DFT results

We ran r²SCAN+rVV10//rev-vdW-DF2 on the reaction Ru(dmpd)2* + O* → Ru(dmpd)* + CH3C(CH2)CHC(CH2)(CH3)O* on Ru(10-15) precovered with 5.9 O per nm² (1.69 nm² cell, dmpd: 2,4-dimethylpentadienyl) (remark: the same calculation in rev-vdW-DF2 missed its lab check on clean surfaces' barriers; the layer rearranges into a higher form than its reference, and a lower one may exist; the search may have missed a lower arrangement of the layer; DFT didn't follow the whole path; it binds differently on the clean surface; the clean surface's cell may differ in width; the clean surface's value is doubtful) and found that its energy of the transition state less that on the clean surface, both relative to the gas is 1.58 eV.

We ran rev-vdW-DF2 on the formation of CH$_2$* and O* from HCHO* on the Rh(111) slab with Cp preadsorbed at a surface density of 1.9 nm⁻² (surface cell area 1.57 nm²) (remark: this method missed its lab check on clean surfaces' barriers; the clean surface's cell may differ in width) and found that its energy of the transition state less that on the clean surface, both relative to the gas is 0.00 eV.

We ran rev-vdW-DF2 on adsorbed Si$_3$H$_8$ → adsorbed SiH$_3$SiHSiH$_3$ + adsorbed H on Co/Si-terminated CoSi(100) bearing 2.6 acac ligands per nm² (1.56 nm² cell, acac: acetylacetonate) (remark: this method missed its lab check on clean surfaces' barriers; the clean surface's cell may differ in width; the clean surface's value is doubtful) and found that its energy of the transition state less that on the clean surface, both relative to the gas is 1.97 eV.

When the reaction AlH(CH3)2* → AlH(CH3)* + CH3* on Al/Ni-terminated NiAl(110) precovered with 3.0 Me-amd per nm² (1.64 nm² cell, Me-amd: N,N'-dimethylacetamidinate) is calculated with RPBE//rev-vdW-DF2 (remark: the barrier may be too high, as the path starts above the reactants' lowest state; the layer rearranges into a higher form than its reference, and a lower one may exist; the clean surface's cell may differ in width), the energy of the transition state less that on the clean surface, both relative to the gas is 2.41 eV.

When MoCl$_5$* dissociation to MoCl$_4$* + Cl* on CO/Mo(110) with 5.3 CO species/nm² (surface cell area 1.12 nm²) is calculated with RPBE//rev-vdW-DF2 (remark: the clean surface's value is doubtful), the energy of the transition state less that on the clean surface, both relative to the gas is 0.85 eV.

We ran optB88-vdW//rev-vdW-DF2 on SiH$_3$Cl* → SiH$_3$* + Cl* on Co-precovered, Si-terminated CoSi$_2$(111) (5.4 Co/nm²) (surface cell area 1.12 nm²) (remark: the same calculation in rev-vdW-DF2 missed its lab check on clean surfaces' barriers; the barrier may be too low, as DFT didn't follow the whole path; it binds differently on the clean surface) and found that its energy of the transition state less that on the clean surface, both relative to the gas is -2.12 eV.

We ran optB88-vdW//rev-vdW-DF2 on the reaction Ir(C2H4)2(Cp)* → Ir(C2H4)(Cp)* + C2H4* on Ir(211) precovered with 7.7 NH per nm² (surface cell area 1.82 nm²) (remark: the same calculation in rev-vdW-DF2 missed its lab check on clean surfaces' barriers; the barrier may be too high, as the path starts above the reactants' lowest state; the clean surface was searched harder than the layer; DFT didn't follow the whole path; the clean surface's value is doubtful) and found that its energy of the transition state less that on the clean surface, both relative to the gas is 3.80 eV.

We ran rev-vdW-DF2 on the reaction Si3H8* → SiH3SiH2* + SiH3* on Ni/Si-terminated NiSi(111) precovered with 1.9 (Cp) per nm² (1.54 nm² cell) (remark: this method missed its lab check on clean surfaces' barriers; the clean surface's cell may differ in width) and found that its energy of the transition state less that on the clean surface, both relative to the gas is 0.23 eV.

We ran optB88-vdW//rev-vdW-DF2 on TaCl$_5$* → TaCl$_4$* + Cl* on H-precovered, Al-terminated Al$_3$Ta(110) (17.2 H/nm²) (surface cell area 1.4 nm²) (remark: the same calculation in rev-vdW-DF2 missed its lab check on clean surfaces' barriers; the surface itself rearranges; the search may have missed a lower arrangement of the layer; may include a further rebuilding of the surface; it binds differently on the clean surface) and found that its energy of the transition state less that on the clean surface, both relative to the gas is 0.41 eV.

We ran rev-vdW-DF2 on the reaction Rh(Me-amd)(CO)* → Rh(Me-amd)* + CO* on Si-terminated MnP-type RhSi(011) (axes b < a < c) precovered with 15.2 Si per nm² (1.58 nm² cell, Me-amd: N,N'-dimethylacetamidinate) (remark: this method missed its lab check on clean surfaces' barriers; the barrier may be far too high, as the path may not begin at the reactant's lowest pose; the surface itself rearranges) and found that its energy of the transition state less that on the clean surface, both relative to the gas is -1.01 eV.